Computed values

Si-Si bond-breaking attack of NH2O⁻(aq) on the Si(SiH3)2(OH)-SiH3 cluster model of silicon, 3 further explicit waters, etchant at 1 mol/L, associative path / ωB97M-V/SMD//B3LYP-D4 (remark: this method missed its lab check) / G(product complex) − G(separated reactants) at 25 °C -100.1 kJ mol⁻¹
NH3-mediated Sn–O bond scission in aqueous Sn(CH3)(OH)2-OSn(OH)2CH3 (a molecular model of a tin-oxo photoresist), 3 further explicit waters, etchant at 1 mol/L, a path on which the metal first binds the new group / PBE0-D3(BJ)/SMD//B3LYP-D4 (remark: this method missed its lab check; includes the metal's uptake of water; the metal may hold too few waters; forms with a further bridge, which can be much lower, were left out) / G(product complex) − G(separated reactants) at 25 °C -9.4 kJ mol⁻¹
the aqueous cleavage of the Si-N bond of Si(OH)3-NH2 (a cluster model of silicon nitride) by OH⁻, 1 further explicit water, etchant at 1 mol/L, associative path / PBE0-D3(BJ)/SMD//B3LYP-D4 (remark: this method missed its lab check; with so few waters the separated reactants lie too high, so the etchant seems too reactive) / G(product complex) − G(separated reactants) at 25 °C -65.7 kJ mol⁻¹
Ta–O bond cleavage in TaO(OH)2-OTaO(OH)2 (a cluster model of Ta2O5) by H3PO4 in aqueous solution, 3 further explicit waters, etchant at 1 mol/L, a path on which the metal first binds the new group / ωB97M-V/C-PCM//B3LYP-D4 (remark: this method missed its lab check; includes the metal's uptake of water; the metal may hold too few waters; forms with a further bridge, which can be much lower, were left out) / G(product complex) − G(separated reactants) at 25 °C -97.6 kJ mol⁻¹
aqueous cleavage of the Si-O bond of SiF3-OAs(OH)2 (a cluster model of arsenic-doped oxide) by water, 3 further explicit waters, in pure water, associative path / ωB97M-V/SMD//B3LYP-D4 (remark: this method missed its lab check) / G(product complex) − G(separated reactants) at 25 °C 9.9 kJ mol⁻¹
Si–O bond cleavage in Si(OH)F2-OSi(OH)3 (a cluster model of SiO2) by HF together with H3O⁺ in aqueous solution, 3 further explicit waters, etchant at 1 mol/L, its parts already together, associative path / ωB97M-V/SMD//B3LYP-D4 (remark: this method missed its lab check) / G(product complex) − G(separated reactants) at 25 °C 24.8 kJ mol⁻¹
the aqueous cleavage of the Si-N bond of Si(OH)3-N(SiH3)2 (a cluster model of silicon nitride) by H2PO4⁻, 3 further explicit waters, etchant at 1 mol/L, associative path / r2SCAN-D4/SMD//B3LYP-D4 (remark: this method missed its lab check) / G(product complex) − G(separated reactants) at 25 °C -26.1 kJ mol⁻¹
Ge-H bond cleavage in Ge(SiH3)(OH)2-H (SiGe cluster model) by aqueous OH⁻, 3 further explicit waters, etchant at 1 mol/L, associative path / ωB97M-V/C-PCM//B3LYP-D4 (remark: this method missed its lab check) / G(product complex) − G(separated reactants) at 25 °C -15.8 kJ mol⁻¹